TiSi₂ (Fddd), neutral Ti vacancy (V(Ti)) by r2SCAN meta-GGA (remark: not checked against measurements) → formation energy relative to bulk Ti 4.16 eV
free-standing (101) slab of tetragonal (P42/nmc) HfO₂ with 6 cation layers, indexed on a 3.6 × 3.6 × 5.2 Å cell, bare, doped with 2 N for O and 1 O vacancy per 45 Å² cell, dopants in the second cation layer by one-shot HSE06 on r2SCAN+rVV10 orbitals and geometries (remark: not checked against measurements; the doped film is only metastable) → solution energy with NH₃ consumed and H₂O released 2.093 eV per N
CH₂Cl + Br channel of gas-phase CH₂ClBr dissociation by r2SCAN-D4//ωB97X-D3(BJ) (remark: not checked against measurements) → BDE(0 K) 2.58 eV
interstitial H in amorphous In-Ga-Zn-O with an In:Ga:Zn atomic ratio of 3:2:1, Δμ = 0 relative to ½H₂, E_F = CBM, sample 2 with 174 atoms by r2SCAN meta-GGA (remark: a learned potential made the glass; the activation energy is too high, to judge by measurements) → combined formation (lowest) and long-range migration energy, E_f + E_b, in the +1 charge state -0.17 eV
interstitial H in amorphous In-Ga-Zn-O with an In:Ga:Zn atomic ratio of 1:1:2, independent structural model 2 with 162 atoms by r2SCAN + transition-state theory (remark: a learned potential made the glass; the activation energy is too high, to judge by measurements) → diffusion activation energy of the defect (charge state +1, 100–400 °C) 0.94 eV, log10 of the Arrhenius prefactor of the diffusivity in cm²/s for charge +1 between 100 and 400 °C -3.0
isolated Ca⁰–Cr⁰ atom pair, lowest electronic state found, classical scattering, repulsive part of the potential, Ca projectile on a stationary Cr target, lab-frame energy by scalar-relativistic r2SCAN (remark: not checked against measurements) → nuclear stopping cross section per target atom at a projectile energy of 177 eV 273 eV Å², nuclear stopping cross section per target atom at a projectile energy of 531 eV 480 eV Å², nuclear stopping cross section per target atom at a projectile energy of 1771 eV 842 eV Å², nuclear stopping cross section per target atom at a projectile energy of 5312 eV 1190 eV Å²
Ga₂O₃ in the amorphous state, O atom (bonded to 3 Ga; to 4 Ga without the defect; 3.61 Å from the defect) at interstitial H (charge +1; as a hydroxyl; nearest metals Ga at 2.4 Å, Ga at 2.6 Å, Ga at 2.6 Å, Ga at 3.1 Å and Ga at 3.4 Å) by HSE06 on r2SCAN geometries (remark: such values missed their lab check; a learned potential made the glass; includes a lasting rearrangement of the glass) → NQCC C_Q for ¹⁷O 5.95 MHz
a-InGaZnO (In:Ga:Zn = 4:2:3), O atom (neighbours Ga at 1.82 Å (which has 4 O), Zn at 1.95 Å (4 O), In at 2.23 Å (5 O)), non-defective cell, melt-quench realization 2 by HSE06 ΔSCF on r2SCAN geometries (remark: not checked against measurements; a learned potential made the glass) → XPS chemical shift ΔE_b of the O 1s level relative to its mean in the defect-free film -0.04 eV
cristobalite-like GeSe2 (I-42d), Gd replacing Ge by DD-RSH-CAM → Gd–Se nearest-neighbour bond length for charge +1 2.74 angstrom, off-centre displacement of the Gd atom at charge +1 2.01 angstrom, Gd–Se nearest-neighbour bond length for charge -1 2.73 angstrom, off-centre displacement of the Gd atom at charge -1 0.04 angstrom
amorphous InGaZnO4 with 6.9 OH per nm², reaction O-H* + O-SiHCl2* → (O)2SiHCl* + HCl (later ligand exchange; following O-H* + SiHCl3 → O-SiHCl2* + HCl; the grafted Si is bonded to one O of the surface), 1.16 nm² cell by ωB97M-V//r2SCAN+rVV10 (remark: r2SCAN+rVV10 missed its lab check on barriers; may be largely strain; one patch of a glass that a learned potential made; the saddle covers only part of the step) → forward reaction barrier, E_a,fwd 0.61 eV, reverse activation energy from the adsorbed products 0.77 eV
hydroxylated α-Al2O3(0001), with 15.3 bridging OH per nm², C atom (in a molecule with no bond to the surface; bonded to H and 2 C) of intact adsorbed acetylacetone (enol), coverage 0.73 per nm² by r2SCAN ΔSCF on r2SCAN+rVV10 geometries → C 1s XPS binding energy referred to the vacuum level of the surface before adsorption and calibrated to a single measured peak 289.34 eV
wurtzite ZnO with Ga replacing Zn at the 180° domain wall on (11-20), inversion boundary with armchair structure, defects carrying charge +1, one in each 116 Å² of the wall plane by LDA on r2SCAN+rVV10 geometries (remark: not checked against measurements; uncorrected for its images' field, which can attract the wall) → defect-to-DW binding energy (positive means attraction) 0.033 eV, magnitude of the defect energy difference between the two domains 0.001 eV
Zn₀.₆₇Mg₀.₃₃O (wurtzite), Al content 8.33% of cation sites, compensating cation vacancies 4.17% of cation sites, single-domain, fully relaxed Zn₂₆Mg₁₆Al₄O₄₈ supercell, one special quasi-random structure by DFT-LDA (remark: not checked against measurements) → elastic stiffness constant C11 202 GPa, elastic stiffness constant C12 118 GPa, elastic stiffness constant C13 105 GPa, elastic stiffness constant C33 155 GPa, elastic stiffness constant C44 40 GPa
CHNH2 adsorbed on Ru/Si-terminated CsCl-type RuSi(110) by RPBE//rev-vdW-DF2 (remark: the same calculation in rev-vdW-DF2 missed its lab check) → E_form (ref. CH₄(g), NH₃(g), H₂(g)) 1.87 eV
CdS (P63mc), S vacancy at the I2 stacking fault on (0001), charge 0 by r2SCAN meta-GGA (remark: not checked against measurements) → segregation energy at the site closest to the fault plane (negative = bound) 0.019 eV, segregation energy at the lowest-energy site near the fault (negative = bound) -0.002 eV
zinc blende AlN with Ca on 8.33% of the cation sites and Si on 8.33% of the cation sites, stress-free, one quasi-random Al40Ca4Si4N48 cell by DFT (PBEsol) (remark: not checked against measurements) → E − E_wz 26.8 meV per formula unit
one Ni atom on free-standing monolayer 1H-MoTe2 with one Te vacancy in the upper face, where it lands from above, in a periodic sheet of 62 atoms by r2SCAN+rVV10 → E_HOMO vs. vacuum level on the side with the atom -5.01 eV, lowest unoccupied molecular orbital (LUMO) energy with respect to the vacuum on the atom's side of the sheet -4.17 eV
diamond-cubic Ge (Fd-3m), N on Ge's site next to Sn on Ge's site, at the measured lattice, charge -1, atom: N with 2 Ge at 1.91 Å and 1 Sn at 2.14 Å, part of the defect by PBEsol ΔSCF on r2SCAN geometries (remark: such values missed their lab check; one k-point can split like atoms by about 0.3 eV; less sure, as charge may have moved towards the hole) → N 1s binding energy minus that of nitrogen substituting for germanium in charge state -1 -0.30 eV
MoOCl₄ adsorbed on an amorphous Si₂N₂O surface terminated with 1.7 NH₂, 3.4 OH and 3.4 NH groups per nm², molecular adsorbate, areal density 0.85 nm⁻² by r2SCAN+rVV10 (remark: the gap nearly closes, so it's sensitive to the cell and method; one small patch, and a learned potential made the glass; the surface is metastable, as it has a lower form) → net charge of the adsorbed species by Bader partitioning -0.10 e, vacuum energy level shift on adsorption 0.68 eV
second intermediate in the aqueous oxidation of the Si-Si bond of Si(OSiH3)(SiH3)2-SiH3 (a cluster model of silicon under its native oxide) by HO2⁻, 3 further explicit waters, etchant at 1 mol/L, multistep oxidation; at this point: adduct by ωB97M-V/SMD//B3LYP-D4 → Wiberg bond order between the central Si and the leaving Si 0.94, intrinsic atomic orbital (IAO) charge on the Si center 0.57 e, q_IAO(leaving Si) 0.35 e
a 5-layer stack of MoSe2 in AbA BcB CaC AbA BcB stacking, sites lettered from the bottom, anions in capitals by optB86b-vdW (remark: not checked against measurements) → valence band edge referenced to the upper vacuum level -5.267 eV, vacuum-aligned CBM (top-side vacuum reference) -4.374 eV
Pca2₁ ZrO₂ with 12.5% Ce on the cation sites, biaxially strained (0%) (111) film, one Zr₂₈Ce₄O₆₄ special quasi-random supercell, monodomain state, direction 1 the long axis and direction 3 the polar axis, with P measured from fluorite by r2SCAN+rVV10 (remark: not checked against measurements) → effective piezoelectric coefficient d33,f of a clamped film along the film normal -2.63 pm/V
bare tungsten(110), 1-octanethiol adsorbed, slab cell with a surface area of 1.48 nm² by r2SCAN+rVV10 → change in surface dipole moment per simulation cell upon adsorption (positive when its positive end faces outward) 0.95 e Å, change in work function upon adsorption -1.15 eV, zero-point energy correction to the adsorption energy -0.03 eV, adsorption entropy from harmonic vibrational frequencies at 250 °C and 1 bar -232 J/(mol K)
gas-phase reaction NbCp(CO)4 → NbCp(CO)3 + CO by r2SCAN+rVV10//PBE0-D3(BJ) (remark: not checked against measurements; a ground state's spin is unsure) → reaction enthalpy at 298 K 215.5 kJ mol⁻¹
a-TiO₂ slab with 4.1 surface OH per nm², reaction O-[C4H12NSi]* + Ti(NMe2)4 → O-Ti(NMe2)3* + [C4H12NSi]NMe2* (Ti(NMe2)4 = tetrakis(dimethylamido)titanium) at a full inhibitor layer of bis(dimethylamino)dimethylsilane (bound by SiMe2(NMe2)2 + H* → SiC4H12N* + C2H7N; 2.0 per nm²), less one molecule per cell,, A = 1.46 nm², P = 10 Pa by transition-state theory on HSE06-D3(BJ)//r2SCAN+rVV10 (remark: not checked against measurements; from a constrained structure, not a true saddle; one patch of a glass that a learned potential made; the product can fall back, so it assumes a further step that takes 1 s; the true top may be higher; with estimated vibrations) → log10 of the net rate per site in s⁻¹ at 150 °C, for this reaction in the absence of competing ones -13.2, log10 of the net rate per site in s⁻¹ at 250 °C, for this reaction in the absence of competing ones -12.1, log10 of the net rate per site in s⁻¹ at 350 °C, for this reaction in the absence of competing ones -12.2
perovskite SrHfO3, stress-free, space group Pnma, pseudocubic axes a ≤ b ≤ c, single domain at 0 K and fixed strain by DFT (PBEsol) → static ε_r (E ∥ a) 31.4, static dielectric constant along b 29.3, c-axis static κ 29.3
the gas-phase reaction SiH3F → SiH3 + F by ωB97M(2)//PBE0-D3(BJ) → reaction enthalpy for bond cleavage at 298 K 624.8 kJ mol⁻¹
reaction Rh(CH3NC(CH2)NCH3)(CO)2* → Rh(CO)2* + CH3NC(CH2)NCH3* on Si-terminated MnP-type RhSi(011) (axes b < a < c) by harmonic transition-state theory on r2SCAN+rVV10//rev-vdW-DF2 (remark: the same calculation in rev-vdW-DF2 missed its lab check on barriers) → log10(k_f/s⁻¹) at 200 °C 9.8, log10(k_f/s⁻¹) at 300 °C 10.4, log10(k_f/s⁻¹) at 400 °C 10.8, common logarithm of the rate constant of the back reaction in s⁻¹ per site, at 300 °C and unit coverages 7.6
gaseous PbI2, name: lead diiodide by binary-encounter-Bethe (BEB) theory on Hartree-Fock orbitals with an ωB97M-V threshold (remark: not checked against measurements; too low, as an outer core shell is left out) → total electron ionization (EI) cross-section maximum 15.4 Å², electron kinetic energy at the ionisation cross-section peak (E_peak) 50 eV
an isolated pair of neutral F and Y atoms, lowest electronic state found, relative to the separate atoms by scalar-relativistic CCSD(T) (remark: not checked against measurements) → V(r = 0.15 Å) 11526.8 eV, V(r = 0.2 Å) 6777.9 eV, V(r = 0.25 Å) 4281.6 eV, V(r = 0.3 Å) 2807.7 eV, V(r = 0.35 Å) 1909.9 eV, V(r = 0.4 Å) 1346.7 eV
polar o-phase (Pca21) ZrO₂ (100) film with 8 layers of metal ions and vacuum on both sides, c as the polar axis, uptake of 2 H₂O per surface in a 26 Å² cell by r2SCAN+rVV10 (remark: this method missed its lab check) → surface energy (mean of both faces, relative to the crystal and free H2O at 0 K) -0.09 J/m^2, mean H₂O uptake energy per molecule, relative to the adsorbate-free film (negative if downhill) -1.497 eV
defect of charge +2 consisting of holes self-trapped as a peroxide in an amorphous oxide of indium, gallium and zinc in the atomic ratio 2:1:3, arithmetic mean over sites at the VB maximum by DD-PBE0 (remark: a learned potential made the glass; not checked against measurements, and a related check on crystals missed) → E_CBM - E(+2/0) 1.78 eV, E(+2/0) - E_VBM 1.22 eV